DFT results

Within mBEEF, TiO2-II (Pbcn) (+1.2% uniaxial strain along [010]) is found to have a strain energy of 0.948 meV per atom and an axial stress under uniaxial loading (tensile positive) of 2.727 GPa.
Within GGA-PBEsol, Si2CN4 (#41) (-0.5% biaxial strain in the (001) plane) is found to have a strain energy of 0.853 meV per atom and a mean biaxial stress (tension positive) of -2.025 GPa.
Within PET-OMAD-S (machine-learned potential), TaPt (#63) (+3% biaxial strain in the (010) plane) is found to have a strain energy of 33.05 meV per atom and a mean biaxial stress (tension positive) of 10.68 GPa.
Within GGA-PBEsol, B2PAs (#115) (+1.5% biaxial strain in the (100) plane, other dimensions held) is found to have a strain energy of 7.022 meV per atom and a mean biaxial stress (tension positive) of 5.813 GPa.
Within OFR2, In7Sn2 (#162) (+0.8% biaxial strain in the (11-20) plane) is found to have a strain energy of 0.663 meV per atom and a mean biaxial stress (tension positive) of 0.576 GPa.
Within r2SCAN+D3(BJ), TlSiS3 (#162) (+1.5% biaxial strain in the (0001) plane) is found to have a strain energy of 4.110 meV per atom and a mean biaxial stress (tension positive) of 1.885 GPa.
Within SevenNet-0 (machine-learned potential), CaIn2O4 (Fd-3m) (-2.4% biaxial strain in the (001) plane) is found to have a strain energy of 5.988 meV per atom and a mean biaxial stress (tension positive) of -2.757 GPa.
Al4AsSb3 (P-4m2) (+1% uniaxial strain along [100]) was studied in TPSS, where its strain energy equals 0.703 meV per atom and its axial stress under uniaxial loading (tensile positive) equals 0.816 GPa.